DFT results

Compound & Space group & Case & Theory & Remark & Result \\
\hline
bare rutile SnO2(110) & - & ordered monolayer of the carboxylic acid C7H5F9O2 (R-COOH → RCOO* + H*, R = 1H,1H,2H,2H-perfluorohexyl, H* on a surface anion) & optB88-vdW on rev-vdW-DF2 geometries & this kind of calculation missed its lab check; sensitive to the slab's thickness & energetically most favorable coverage on a per-molecule basis (out of 1.86, 2.33 and 3.11) 1.86 molecules/nm² \\
polar Pca2_1 HfO2(001) slab between the C faces of two TiC(111) electrodes shorted together & - & 8 cation planes thick, rock-salt TiC strained to fit the film, single domain, polarization counted from cubic fluorite & LDA on r²SCAN+rVV10 geometries & the same calculation in r2SCAN+rVV10 missed its lab check; an electrode reconstructed; an interface reacted; includes any change in the interface's bonding & change in electron barrier height on polarisation reversal (pointing away from the electrode minus towards it) -1.11 eV \\
fluorine substituting for oxygen in amorphous gallium zinc oxide with Ga:Zn = 1:2 & - & O site originally coordinated by four Zn atoms at 1.95, 1.97, 2.00 and 2.02 Å & r²SCAN & a learned potential made the glass; not checked against measurements; one site in one model; includes a lasting rearrangement of the glass & Fermi level, counted upwards from the conduction band minimum, at which the ion takes two electrons and parts into a neutral O vacancy and a distant ion (charge +1) 1.03 eV \\
amorphous In-Ga oxide (In:Ga = 1:5) & - & Ga atom (bonded to 4 O; to 5 O without the defect; 2.26 Å from the defect) at an O vacancy holding two H (charge +2; as one H on metal and a hydroxyl; the missing O was bonded to 3 Ga; nearest metals Ga at 1.9 Å, Ga at 2.2 Å, Ga at 2.3 Å, In at 3.5 Å and Ga at 3.7 Å) & HSE06 on r²SCAN geometries & such values missed their lab check; a learned potential made the glass; the sign means little, as η is near 1 & ⁷¹Ga NMR quadrupolar coupling parameter C_Q 19.5 MHz \\
zincblende GaAs & F-43m & Ga vacancy adjacent to substitutional N on the As site, most stable configuration of each charge state & HSE06 & the spin is unsure & lowest eigenvalue of the elastic dipole tensor in charge state -1, with the Fermi level at the VBM (positive for lattice expansion) -18.9 eV; intermediate principal value of the elastic dipole tensor (positive = expansive) for charge state -1, Fermi level at the VBM -18.9 eV; largest elastic dipole eigenvalue at charge -1, Fermi energy at the valence-band maximum (positive if the lattice expands) -3.3 eV \\
reaction CH3OH* → CH3* + OH* on Ir(211) precovered with 1.6 hfac per nm² & - & 1.82 nm² cell, hfac: hexafluoroacetylacetonate & r²SCAN+rVV10//rev-vdW-DF2 & not checked against measurements & reaction energy for separately adsorbed reactants and products -0.71 eV \\
monoclinic HfO2 & P21/c & S on O's site next to Y on Hf's site, charge 0, spin 1/2, on the O site with 3 Hf at a mean 2.08 Å, about C1 symmetry, nucleus: O with 3 Hf at 2.11 to 2.24 Å and 1 Y at 2.32 Å, 2.92 Å from the atom with the most spin & HSE06 & this charge is never the stable one & ¹⁷O isotropic hyperfine coupling constant -13.0 MHz; uniaxial hyperfine constant b of the oxygen-17 nucleus (A∥ = a + 2b) -5.71 MHz; ¹⁷O quadrupolar coupling constant C_Q 0.44 MHz; EFG asymmetry parameter η 0.30; integrated spin magnetization in the atom's Voronoi volume 0.038 electrons; l = 0 projected spin population in the atom's PAW sphere 0.002 electrons \\
the reaction SiCl3I* → SiCl2I* + Cl* on Si/Ti-terminated C54-TiSi2(131) (axes a < b < c) & - & - & RPBE//rev-vdW-DF2 & not checked against measurements; an adsorbate has partly split & reaction energy for separately adsorbed reactants and products -1.56 eV \\